Computed values

Compound, Space group, Method, Resistivity at 300 K [μΩ cm]
LaY4Au, P4/mmm, DFT-PBEsol, 74.8